Simulation summary

- SiO2 film on (11-20)-oriented 4H-SiC, C atom (bonded to 1 O at 1.56 Å and 3 Si at 1.85 to 1.96 Å; 3.0 Å from the defect's centre; 0.7 Å into the 4H-SiC from the interface) at a C vacancy (charge +2; 2.2 Å into the 4H-SiC from the interface) in a stack: hybrid DFT (HSE06) (remark: one small model of the interface; atoms move off their sites) IAO-derived net atomic charge q(C) in the ground state -0.59 e